TASK run on V_O with 2 H added near the interface of Al2O3 on As-terminated In0.5Ga0.5As(001), interface 1 (upper In0.5Ga0.5As(001), As-terminated, against Al2O3) + 1.0 Å into a-Al2O3 (remark: one site in one model; one charge is only metastable; includes a wider rearrangement of the stack; the same calculation in HSE06 missed its lab check) finished: transition level above valence band of In0.5Ga0.5As (0/-1) = 1.15 eV
r2SCAN run on vacant As site close to the coherent, pseudomorphic In0.5Al0.5As/In0.5Ga0.5As(001) interface, distance into In0.5Ga0.5As from interface 1: 3.7 Å, first coordination shell of 2 Ga and 2 In (remark: one site in one model; one charge is only metastable; the defect moves or rebonds away from this site; not converged with the cell's size; the same calculation in HSE06 missed its lab check) finished: transition level above valence band of In0.5Ga0.5As (-1/-3) = 0.82 eV, transition level above valence band of In0.5Ga0.5As (-2/-3) = 0.77 eV